Computed values

| Compound | Symmetry | System | Theory | Vacuum work function [eV] |
|---|---|---|---|---|
| orthorhombic Ni₉AlB₈ | No. 63 | (111) slab, outermost layer Ni (out of Ni₃B₂), subsurface Ni | DFT-r2SCAN | 5.0 |